With PBEsol, we obtain for In3Al2P5 in I-4m2 a lowest zone-center optical phonon frequency (negative if imaginary) of 55.49 cm^-1.
With HSE06, we obtain for PbMgCs₂Te₄ in No. 121 a lowest zone-center optical phonon frequency (negative if imaginary) of 38.49 cm^-1.
Calculations on SrCd3Ga in I4mm with PBEsol yield a lowest zone-center optical phonon frequency (negative if imaginary) of 52.15 cm^-1.
With r2SCAN, we obtain for Zn₃AgIr₂ in No. 65 a lowest zone-center optical phonon frequency (negative if imaginary) of 56.17 cm^-1.
With PET-MAD-S 1.6 (machine-learned potential), we obtain for NaK₂AsBr₂Cl₄ in No. 139 a lowest zone-center optical phonon frequency (negative if imaginary) of -60.36 cm^-1.
With r2SCAN, we obtain for Au₂Ca in No. 74 a lowest zone-center optical phonon frequency (negative if imaginary) of 40.44 cm^-1.
With HSE06, we obtain for AlW₂C in No. 194 (-1.5% biaxial strain in the (10-10) plane) a lowest zone-center optical phonon frequency (negative if imaginary) of 60.41 cm^-1.
Calculations on GaAuNi₂ in No. 225 with GAM yield a lowest zone-center optical phonon frequency (negative if imaginary) of 160.7 cm^-1.
With PBEsol, we obtain for YAg₂RbCl₆ in No. 148 (on the lattice of KAg2YCl6) a lowest zone-center optical phonon frequency (negative if imaginary) of 31.86 cm^-1, a mean clamped-ion dielectric constant of 3.064, a directionally averaged long-wavelength refractive index of 1.750 and a birefringence (ne − no) of -0.194.
Calculations on tetradymite-type Sb₂SeTe₂ in No. 166 (at 3 GPa) with rVV10 yield a lowest zone-center optical phonon frequency (negative if imaginary) of 50.26 cm^-1.
Calculations on SnHgK₂Se₄ in No. 121 (at 1 GPa) with r2SCAN yield a lowest zone-center optical phonon frequency (negative if imaginary) of 36.44 cm^-1, a mean clamped-ion dielectric constant of 5.956, a directionally averaged long-wavelength refractive index of 2.441 and a birefringence (ne − no) of 0.480.
With SevenNet-l3i5 (machine-learned potential), we obtain for CdCuHf in No. 129 a lowest zone-center optical phonon frequency (negative if imaginary) of 59.71 cm^-1.
Calculations on Pt₂Ta in No. 71 (at 6 GPa) with HSE06 yield a lowest zone-center optical phonon frequency (negative if imaginary) of 115.6 cm^-1.
With r2SCAN, we obtain for AlInN₂ in No. 160 (+0.8% biaxial strain in the (10-10) plane) a lowest zone-center optical phonon frequency (negative if imaginary) of 143.5 cm^-1, a lattice thermal conductivity at 300 K, averaged over x, y and z of 78.43 W/(m K), an in-plane (⊥ c) lattice thermal conductivity at 300 K of 86.19 W/(m K), a lattice contribution to the c-axis thermal conductivity at 300 K of 62.89 W/(m K) and an average lattice thermal conductivity of the isotopically pure crystal at 300 K of 79.27 W/(m K).
Calculations on Al₂LiSc₃ in No. 123 with PET-MAD-S 1.6 (machine-learned potential) yield a lowest zone-center optical phonon frequency (negative if imaginary) of 123.8 cm^-1.
With r2SCAN, we obtain for Co₆VTa in No. 65 (remark: doubtful) a lowest zone-center optical phonon frequency (negative if imaginary) of 91.87 cm^-1.
Calculations on Zn₄HgS₃Te₂ in No. 44 with PBEsol yield a lowest zone-center optical phonon frequency (negative if imaginary) of 20.28 cm^-1.
Calculations on Ge₂N₂O in No. 139 with PBEsol (remark: doubtful: two programs disagree under PBEsol) yield a lowest zone-center optical phonon frequency (negative if imaginary) of 68.08 cm^-1.
Calculations on MoAs₂ in No. 12 (+1.6% biaxial strain in the (001) plane, other dimensions held) with PET-MAD-S 1.6 (machine-learned potential) yield a lowest zone-center optical phonon frequency (negative if imaginary) of 136.0 cm^-1.
Calculations on Zn₃CdSe₃Te in No. 156 with PET-MAD-S 1.6 (machine-learned potential) yield a lowest zone-center optical phonon frequency (negative if imaginary) of 33.93 cm^-1, a lattice thermal conductivity at 300 K, averaged over x, y and z of 7.347 W/(m K), an in-plane (⊥ c) lattice thermal conductivity at 300 K of 8.057 W/(m K), a lattice contribution to the c-axis thermal conductivity at 300 K of 5.927 W/(m K) and an average lattice thermal conductivity of the isotopically pure crystal at 300 K of 7.606 W/(m K).
Calculations on Li₂RbF₃ in No. 71 with PBEsol yield a lowest zone-center optical phonon frequency (negative if imaginary) of 96.10 cm^-1, a mean clamped-ion dielectric constant of 2.194 and a directionally averaged long-wavelength refractive index of 1.481.
Calculations on BiIn2SbTe6 in Cm (+2.25% shear strain between [100] and [010]) with rVV10 yield a lowest zone-center optical phonon frequency (negative if imaginary) of 31.21 cm^-1.
Calculations on SnCa₂O₄ in No. 74 with PBEsol yield a lowest zone-center optical phonon frequency (negative if imaginary) of 109.6 cm^-1, a lattice thermal conductivity at 300 K, averaged over x, y and z of 11.76 W/(m K) and an average lattice thermal conductivity of the isotopically pure crystal at 300 K of 11.92 W/(m K).
With PBEsol, we obtain for VTiHfN₃ in No. 156 (+1.6% biaxial strain in the (0001) plane, other dimensions held) a lowest zone-center optical phonon frequency (negative if imaginary) of 130.9 cm^-1.
With optB88-vdW, we obtain for InSnNi₂ in No. 123 a lowest zone-center optical phonon frequency (negative if imaginary) of 36.07 cm^-1.
Calculations on Cs2K2Mg4SbP3 in I4mm with r2SCAN yield a lowest zone-center optical phonon frequency (negative if imaginary) of 45.50 cm^-1.
With PET-MAD-S 1.6 (machine-learned potential), we obtain for Al₇Ir in No. 65 a lowest zone-center optical phonon frequency (negative if imaginary) of 91.34 cm^-1.
With HSE06, we obtain for CuAuCsTe₂ in No. 67 (remark: doubtful: it relaxed to a cell whose proportions differ from the given one's by over 8%) a lowest zone-center optical phonon frequency (negative if imaginary) of 30.64 cm^-1.
With PET-OMat-S (machine-learned potential), we obtain for Mo₉W₂Nb in No. 71 (+1.5% biaxial strain in the (010) plane, other dimensions held) a lowest zone-center optical phonon frequency (negative if imaginary) of 124.4 cm^-1.
Calculations on Cd₂OTe in No. 122 (-1.5% biaxial strain in the (001) plane) with PET-OMat-S (machine-learned potential) yield a lowest zone-center optical phonon frequency (negative if imaginary) of 39.87 cm^-1.
With r2SCAN, we obtain for AgPdTi₂ in No. 225 a lowest zone-center optical phonon frequency (negative if imaginary) of 74.29 cm^-1.
With PET-MAD-S 1.6 (machine-learned potential), we obtain for Al₅InAsSb₅ in No. 156 (+1.5% biaxial strain in the (11-20) plane) a lowest zone-center optical phonon frequency (negative if imaginary) of 30.36 cm^-1.